Computed values

| compound | symmetry | system | method | remark | result | observed |
|---|---|---|---|---|---|---|
| AlGa4InN6 | P3m1 | iron atom occupying a gallium lattice site (site 2 of 4), 8.33% Fe | GGA-PBEsol | - | unit-cell edge length a 3.224 Å; c 15.82 Å; mean dopant–neighbour distance over the 4 closest atoms 1.971 Å; volumetric strain based on volume per atom 0.092 % | - |
| Bi2Sb2STeSe4 | Pm | sheet, 2 layers | DFT-LDA | doubtful | electron affinity χ 5.4 eV | - |
| In(110) | I4/mmm | 21.9 Å film | GGA-PBE | - | work function Φ 4.0 eV | In (I4/mmm): work function 4.1 eV |
| Al2CoRu | Fm-3m | neutral vacant aluminum site, 32-atom cell, from the pure elements | r2SCAN+rVV10 | doubtful: it includes the strain energy of another functional's geometry | formation energy E_f 4.7 eV | - |
| α-SnO | P4/nmm | hydrogen atom occupying an oxygen lattice site, under -0.75% of biaxial strain in the (001) plane, 5% H | PBE+D3(BJ) | - | density of electronic states g(E) within roughly 0.4 eV on either side of the Fermi level 0.075 states/eV per atom | - |
| Ni5Pt | C2/m | - | SevenNet-l3i5 (machine-learned potential) | - | shear modulus (VRH average) 68.88 GPa; Young's modulus (Voigt–Reuss–Hill average) 186.2 GPa; isotropic Poisson ratio (VRH) 0.352; longitudinal acoustic velocity (polycrystalline average) 5.139 km s⁻¹; shear sound speed (polycrystalline) 2.456 km s⁻¹; θ_D from elastic constants 360.8 K | - |
| 4H-SnS2 | P63mc | sheet, 1 layer | PBE+D3(BJ) | - | electron affinity χ 5.2 eV | SnS2 (P-3m1): electron affinity 4.2 eV |
| AlAgRhRu | F-43m | iron atom occupying a ruthenium lattice site, 1 in 8 | GGA-PBEsol | doubtful: it includes the strain energy of another functional's geometry | ΔE_sub -0.3 eV | - |
| CuO(101) | P42/mmc | 10.2 Å film | GGA-PBE | - | density of electronic states g(E) within roughly 0.2 eV on either side of the Fermi level 0.621 states/eV per atom | - |
| Ru | Fm-3m | (111) surface, 8.7 Å film | EAM (force field) | - | surface energy σ 2.7 J m⁻² | - |
| rock salt SnSe | - | neutral vacant selenium site, 32-atom cell, Sn-rich | MACE-MPA-0 (machine-learned potential) | - | formation energy E_f 1.0 eV | - |
| Ge2SeTe | Cm | Bi substituting for Te, under -1% of biaxial strain in the (010) plane ({11-20} on the underlying hexagonal axes), 25% Bi | vdW-DF-cx | - | computed E_LUMO − E_HOMO 0.000 eV | - |
| PbGeSSe | Pmn21 | - | HSE06 hybrid DFT | doubtful: the step to a band edge, which was taken from another method's bands, may not hold here | computed lowest direct bandgap 0.711 eV | - |
| Nb2S5 | Pmmn | two-dimensional (2D) nanosheet, 2 layers | r2SCAN+D3(BJ) | - | ionization potential (IP) 6.9 eV | - |
| NiCoSi4 | P4/mmm | zinc atom occupying a cobalt lattice site, 1 in 4 | GGA-PBEsol | - | unit-cell edge length a 3.817 Å; c 5.402 Å; mean dopant–neighbour distance over the 8 closest atoms 2.446 Å; volumetric strain based on volume per atom 3.700 % | - |
| anti-CdCl2-type Cs2O | R-3m | - | HSE06@PBE | - | computed electronic band gap 2.3 eV | band gap 2.0 eV (n-type) |